Calculated properties

Task: estimate the ωB97M-V/C-PCM//B3LYP-D4 result for the aqueous cleavage of the Si-O bond of Si(OH)F2-OH by water (3 further explicit waters, in pure water, associative path) (remark: this method missed its lab check).
Answer: ΔG‡ at 25 °C (maximum rise in G from the reactants or any prior minimum) 38.6 kJ/mol and log10 of the per-bond transition state theory rate in s⁻¹ at 25 °C in pure H2O 6.0

Q: What does r2SCAN-D4/SMD//B3LYP-D4 give for Ge–Ge bond rupture on H₂O attack in aqueous medium (germanium represented by the cluster Ge(GeH$_{3}$)(OH)$_{2}$–GeH$_{3}$) (microsolvated by 6 additional waters, in pure water, direct adduct-free channel) (remark: this method missed its lab check; ωB97M-V's barriers for Ge and SiGe are far above those from measured etch rates)?
A: The ΔG‡ at 25 °C (maximum rise in G from the reactants or any prior minimum) is 116.3 kJ/mol and the log10 of the per-bond transition state theory rate in s⁻¹ at 25 °C in pure H2O is -7.6.

Task: estimate the PBE0-D3(BJ)/SMD//B3LYP-D4 result for the Ge–O bond-breaking reaction in acid hydrolysis of SiGe oxide with H$_{3}$O⁺(aq), modeled by the Ge(OH)$_{3}$-OSiH$_{3}$ cluster (explicit solvation by 2 further H2O, 1 mol dm⁻³ etchant, associative mechanism as an alternative to the lowest route found) (remark: this method missed its lab check; probably too high, as the hydronium must stay beside the bond).
Answer: ΔG‡ at 25 °C (maximum rise in G from the reactants or any prior minimum) 61.4 kJ/mol

Q: What does ωB97M-V/C-PCM//B3LYP-D4 give for the aqueous cleavage of the Si-Ge bond of Si(OH)2-Ge on an edge of a ten-atom cage cut from silicon and capped with H, as on a (100) face, with Si elsewhere (a cluster model of SiGe) by HF2⁻ (explicit solvation by 3 further H2O, 1 mol dm⁻³ etchant, by an associative mechanism) (remark: this method missed its lab check; ωB97M-V's barriers for Ge and SiGe are far above those from measured etch rates)?
A: The ΔG‡ at 25 °C (maximum rise in G from the reactants or any prior minimum) is 41.0 kJ/mol and the base-10 logarithm of the per-bond Eyring rate in s⁻¹ at 25 °C and an etchant concentration of 1 mol L⁻¹ is 5.6.

Q: What does r2SCAN-D4/SMD//B3LYP-D4 give for Si-O scission by HO$_{2}$⁻(aq) (no O-O scission in the anion, SiO$_{2}$ modeled as the cluster Si(OSiH$_{3}$)$_{3}$-OH) (explicit solvation by 3 further H2O, 1 mol dm⁻³ etchant, associative mechanism as an alternative to the lowest route found) (remark: this method missed its lab check)?
A: The ΔG‡ at 25 °C (maximum rise in G from the reactants or any prior minimum) is 72.8 kJ/mol.

Task: estimate the PBE0-D3(BJ)/SMD//B3LYP-D4 result for oxidation in aqueous solution of the Si-Si bond in Si(OH)F-Si on an edge of a ten-silicon-atom cage capped with H, mimicking a (100) face, by H$_{2}$O$_{2}$ together with F⁻ ions (1 mol dm⁻³ preassociated etchant, 3 further water molecules treated explicitly, oxidation in more than one elementary step) (remark: this method missed its lab check).
Answer: ΔG‡ at 25 °C (maximum rise in G from the reactants or any prior minimum) 37.1 kJ/mol and base-10 logarithm of the per-bond Eyring rate in s⁻¹ at 25 °C and a pre-associated etchant concentration of 1 mol L⁻¹ 6.3

Task: estimate the ωB97M-V/C-PCM//B3LYP-D4 result for Ge–O bond cleavage in Ge(OGeH$_{3}$)$_{2}$(OH)-OGeH$_{3}$ (a cluster model of GeO$_{2}$) by HF together with H$_{3}$O⁺ in aqueous solution (3 more waters included explicitly, 1 mol dm⁻³ etchant with its components already associated, proceeds associatively) (remark: this method missed its lab check).
Answer: ΔG‡ at 25 °C (maximum rise in G from the reactants or any prior minimum) 34.9 kJ/mol and base-10 logarithm of the per-bond Eyring rate in s⁻¹ at 25 °C and a pre-associated etchant concentration of 1 mol L⁻¹ 6.7

Task: estimate the ωB97M-V/C-PCM//B3LYP-D4 result for the aqueous cleavage of the Si-N bond of Si(OH)2F-NHSiH3 (a cluster model of silicon nitride) by H2F3⁻ (3 further explicit waters, etchant at 1 mol/L, associative path) (remark: this method missed its lab check; ωB97M-V's Si-N barriers are far below those from measured etch rates).
Answer: ΔG‡ at 25 °C (maximum rise in G from the reactants or any prior minimum) 51.0 kJ/mol and base-10 logarithm of the per-bond Eyring rate in s⁻¹ at 25 °C and an etchant concentration of 1 mol L⁻¹ 3.9

Q: What does ωB97M-V/SMD//B3LYP-D4 give for the aqueous cleavage of the Si-Si bond of Si(OH)-Si at a corner of a ten-atom cage cut from silicon and capped with H, as on a (111) face (a cluster model of silicon) by water (helped by NH3) (3 further explicit waters, etchant at 1 mol/L, direct path with no adduct) (remark: this method missed its lab check)?
A: The ΔG‡ at 25 °C (maximum rise in G from the reactants or any prior minimum) is 57.3 kJ/mol, the base-10 logarithm of the per-bond Eyring rate in s⁻¹ at 25 °C and an etchant concentration of 1 mol L⁻¹ is 2.8 and the decimal logarithm of the second-order Eyring rate coefficient per bond in dm³ mol⁻¹ s⁻¹ at 25 °C and infinite dilution is 2.8.

Q: What does DLPNO-CCSD(T)/CBS//B3LYP-D4 plus ωB97M-V/SMD solvation give for the aqueous cleavage of the Si-O bond of Si(OH)2F-OH by F⁻ with NH4⁺ (3 further explicit waters, etchant at 1 mol/L, its parts already together, associative path) (remark: this method missed its lab check)?
A: The ΔG‡ at 25 °C (maximum rise in G from the reactants or any prior minimum) is 50.7 kJ/mol and the base-10 logarithm of the per-bond Eyring rate in s⁻¹ at 25 °C and a pre-associated etchant concentration of 1 mol L⁻¹ is 3.9.

Task: estimate the r2SCAN-D4/SMD//B3LYP-D4 result for the aqueous cleavage of the Si-Si bond of Si(SiH3)(OH)2-SiH3 (a cluster model of silicon) by OH⁻ (6 further explicit waters, etchant at 1 mol/L, associative path) (remark: this method missed its lab check).
Answer: ΔG‡ at 25 °C (maximum rise in G from the reactants or any prior minimum) 56.7 kJ/mol and base-10 logarithm of the per-bond Eyring rate in s⁻¹ at 25 °C and an etchant concentration of 1 mol L⁻¹ 2.9

Q: What does LC-ωPBE-D3(BJ)/SMD//B3LYP-D4 give for aqueous Zr–N bond cleavage by H2O in ZrF$_{3}$-NHZr(OH)$_{3}$ (oxidized Zr nitride surface cluster) (extra explicit H2O: 3, medium: pure water, reaction: hydrolysis) (remark: this method missed its lab check; the metal has fewer neighbors than in many solids, so may react far more easily than its film; the metal may hold too few waters; ωB97M-V's barriers on metals are below measured ones; forms with a further bridge, which can be much lower, were left out)?
A: The ΔG‡ at 25 °C (maximum rise in G from the reactants or any prior minimum) is 61.1 kJ/mol and the log10 of the per-bond transition state theory rate in s⁻¹ at 25 °C in pure H2O is 2.1.

Task: estimate the ωB97M-V/SMD//B3LYP-D4 result for Ge–H bond oxidation in GeH$_{2}$(GeH$_{3}$)-H (germanium cluster model) by aqueous H$_{2}$SO$_{5}$ (+3 explicit H2O, [preassociated etchant] = 1 M, one-step oxidation) (remark: this method missed its lab check; B3LYP-D4 and ωB97M-V disagree, so the saddle may be misplaced; probably too high, as this functional overestimates saddles with a long O-O bond; ωB97M-V's barriers for Ge and SiGe are far above those from measured etch rates).
Answer: ΔG‡ at 25 °C (maximum rise in G from the reactants or any prior minimum) 125.2 kJ/mol and base-10 logarithm of the per-bond Eyring rate in s⁻¹ at 25 °C and a pre-associated etchant concentration of 1 mol L⁻¹ -9.1

Task: estimate the r2SCAN-D4/SMD//B3LYP-D4 result for SiCN etching by aqueous OH⁻ plus N(CH$_{3}$)$_{4}$⁺ (cluster Si(CH$_{3}$)(NH$_{2}$)$_{2}$-NHSiH$_{3}$, Si-N bond broken) (3 more waters included explicitly, 1 mol dm⁻³ etchant with its components already associated, proceeds associatively) (remark: this method missed its lab check; ωB97M-V's Si-N barriers are far below those from measured etch rates).
Answer: ΔG‡ at 25 °C (maximum rise in G from the reactants or any prior minimum) 69.8 kJ/mol and base-10 logarithm of the per-bond Eyring rate in s⁻¹ at 25 °C and a pre-associated etchant concentration of 1 mol L⁻¹ 0.6

Task: estimate the PBE0-D3(BJ)/SMD//B3LYP-D4 result for the reaction in water in which H$_{2}$O$_{2}$, acting with the H$_{3}$O⁺ cation, oxidizes the In–As bond of In(OH)$_{2}$(H$_{2}$O)-AsH$_{2}$ (a molecular model of InAs) (1 mol dm⁻³ preassociated etchant, 3 further water molecules treated explicitly, oxidation in more than one elementary step) (remark: this method missed its lab check; B3LYP-D4 and ωB97M-V disagree, so the saddle may be misplaced; the metal has fewer neighbors than in many solids, so may react far more easily than its film; the metal may hold too few waters; ωB97M-V's barriers on metals are below measured ones).
Answer: ΔG‡ at 25 °C (maximum rise in G from the reactants or any prior minimum) 90.6 kJ/mol and base-10 logarithm of the per-bond Eyring rate in s⁻¹ at 25 °C and a pre-associated etchant concentration of 1 mol L⁻¹ -3.1

Q: What does DLPNO-CCSD(T)/CBS//B3LYP-D4 plus ωB97M-V/SMD solvation give for Si–N bond cleavage by aqueous HF$_{2}$⁻ in the silicon nitride cluster model Si(NH$_{2}$)$_{2}$(OH)-NHSiH$_{3}$ (explicit solvation by 2 further H2O, 1 mol dm⁻³ etchant, by an associative mechanism) (remark: this method missed its lab check; probably overstates the barrier, as another protonated group would leave first; ωB97M-V's Si-N barriers are far below those from measured etch rates)?
A: The ΔG‡ at 25 °C (maximum rise in G from the reactants or any prior minimum) is 72.3 kJ/mol and the base-10 logarithm of the per-bond Eyring rate in s⁻¹ at 25 °C and an etchant concentration of 1 mol L⁻¹ is 0.1.